Simulation summary

## Pb2In3SbS8 [R3m], 121Sb Mössbauer spectrum
r²SCAN+rVV10 results
isomeric shift of Sb referred to InSb: -4.25 mm/s
Sb Mössbauer quadrupole coupling constant e²qQ: 9.22 mm/s
electric field gradient Vzz at Sb: -21.0 ×10²¹ V/m²
η of the EFG at Sb: 0.00

## Ca₂BiSbO₆ [P2₁/m], 121Sb Mössbauer spectrum
r²SCAN results
isomeric shift of Sb referred to InSb: 7.01 mm/s
Sb Mössbauer quadrupole coupling constant e²qQ: -8.58 mm/s
electric field gradient Vzz at Sb: 19.6 ×10²¹ V/m²
η of the EFG at Sb: 0.03

## EuGa₂Sb₂O₇ [R32], 121Sb Mössbauer spectrum
r²SCAN results
isomeric shift of Sb referred to InSb: -2.16 mm/s
Sb Mössbauer quadrupole coupling constant e²qQ: 14.47 mm/s
electric field gradient Vzz at Sb: -33.0 ×10²¹ V/m²
η of the EFG at Sb: 0.00

## Cd₂SbP₂I [C2/c], 121Sb Mössbauer spectrum
r²SCAN+rVV10 results
isomeric shift of Sb referred to InSb: -0.30 mm/s
Sb Mössbauer quadrupole coupling constant e²qQ: 13.90 mm/s
electric field gradient Vzz at Sb: -31.7 ×10²¹ V/m²
η of the EFG at Sb: 0.67

## Y₂PtSb [Amm2], 121Sb Mössbauer spectrum
r²SCAN+rVV10 results
isomeric shift of Sb referred to InSb: 1.81 mm/s
Sb Mössbauer quadrupole coupling constant e²qQ: 4.09 mm/s
electric field gradient Vzz at Sb: -9.32 ×10²¹ V/m²
η of the EFG at Sb: 0.35

## NaAg₂SbBr₈ [P2/m], 121Sb Mössbauer spectrum
r²SCAN+rVV10 results
isomeric shift of Sb referred to InSb: -3.91 mm/s
Sb Mössbauer quadrupole coupling constant e²qQ: -3.13 mm/s
electric field gradient Vzz at Sb: 7.15 ×10²¹ V/m²
η of the EFG at Sb: 0.37

## SrSbO₂I [Cmcm], 121Sb Mössbauer spectrum
r²SCAN results
isomeric shift of Sb referred to InSb: -4.05 mm/s
Sb Mössbauer quadrupole coupling constant e²qQ: 11.25 mm/s
electric field gradient Vzz at Sb: -25.7 ×10²¹ V/m²
η of the EFG at Sb: 0.25

## GeSbS [Pnna], 121Sb Mössbauer spectrum
r²SCAN+rVV10 results
isomeric shift of Sb referred to InSb: -2.40 mm/s
Sb Mössbauer quadrupole coupling constant e²qQ: 8.48 mm/s
electric field gradient Vzz at Sb: -19.3 ×10²¹ V/m²
η of the EFG at Sb: 0.24

## SbAs (antimony arsenide) [R3m], 121Sb Mössbauer spectrum
r²SCAN+rVV10 results
isomeric shift of Sb referred to InSb: -3.36 mm/s
Sb Mössbauer quadrupole coupling constant e²qQ: 4.11 mm/s
electric field gradient Vzz at Sb: -9.37 ×10²¹ V/m²
η of the EFG at Sb: 0.00

## Ba₂FeSbS₅ [Pnma], 121Sb Mössbauer spectrum
r²SCAN+rVV10 results
isomeric shift of Sb referred to InSb: -5.47 mm/s
Sb Mössbauer quadrupole coupling constant e²qQ: 9.42 mm/s
electric field gradient Vzz at Sb: -21.5 ×10²¹ V/m²

## Pd8AlSb2 [C2/m], 121Sb Mössbauer spectrum
r²SCAN results
isomeric shift of Sb referred to InSb: 1.49 mm/s
Sb Mössbauer quadrupole coupling constant e²qQ: -2.66 mm/s
electric field gradient Vzz at Sb: 6.07 ×10²¹ V/m²
η of the EFG at Sb: 0.17

## In₈Sb [I4/mmm], 121Sb Mössbauer spectrum
r²SCAN results
isomeric shift of Sb referred to InSb: -2.93 mm/s
Sb Mössbauer quadrupole coupling constant e²qQ: -2.48 mm/s
electric field gradient Vzz at Sb: 5.66 ×10²¹ V/m²
η of the EFG at Sb: 0.00